DFT results

Within WC, antiperovskite Cu3PdN is found to have a mean atomic volume of 11.2 A^3/atom.